Compound; Space group; Method; 450 nm reflectance [%]; 550 nm reflectance [%]; 633 nm reflectance [%]; 650 nm reflectance [%]
Ti3MoNi; Cmcm; r2SCAN; 59; 60; 63; 63
Ag2Zn4Ga5; C2/m; r2SCAN; 80; 80; 79; 79
tetragonal Fe2CoPt; No. 123; r2SCAN; 61; 62; 65; 65
tetragonal LaRhSb; No. 109; r2SCAN+rVV10; 39; 46; 56; 57